When monoclinic Cr2NiCuO8 [C2/m] is calculated with r2SCAN+U, the pressure derivative of the band gap is -39.1 meV/GPa, the theoretical dE_g/d ln V is 2.62 eV, the theoretical volume deformation potential of the minimum direct band gap is 2.71 eV, the fractional change in magnetic moment per fractional change in volume is 0.05 and the bulk modulus is 67.0 GPa. We ran r2SCAN on orthorhombic NiSc3 [Pnma] and found that its number of electrons in occupied 3d states per Sc atom is 1.9, its centroid of the occupied Sc 3d PDOS (EF = 0) is -1.30 eV, its number of electrons in occupied 3d states per Ni atom is 8.8 and its centroid of the occupied Ni 3d PDOS (EF = 0) is -2.30 eV. We ran r2SCAN+rVV10 on monoclinic C18H18O2S2 [P21/c] and found that its nearest-neighbour C–H distance is 1.08 angstrom, its nearest-neighbour C–O distance is 1.22 angstrom, its nearest-neighbour C–C distance is 1.39 angstrom and its nearest-neighbour C–S distance is 1.78 angstrom. We ran r2SCAN+rVV10 on orthorhombic ZrInBa2Te5 [Cmc21] and found that its N(EF) including spin-orbit coupling is 0.20 per eV per atom. We ran r2SCAN on monoclinic BeBiF5 [C2/c] and found that its nearest-neighbour Be–F distance is 1.55 angstrom and its nearest-neighbour Bi–F distance is 2.26 angstrom. We ran r2SCAN on the 193Ir Mössbauer effect in orthorhombic Ir2RhW [Amm2] and found that its mean isomer shift δ with respect to metallic iridium is 0.59 mm/s. We ran r2SCAN on tetragonal AgPt2Hf [I4/mmm] and found that its DOS(EF) is 0.32 per eV per atom. When Cu6Zn8Si [R-3] is calculated with r2SCAN, the R at λ = 450 nm is 56 %, the R at λ = 550 nm is 66 %, the R at λ = 633 nm is 71 % and the R at λ = 650 nm is 72 %.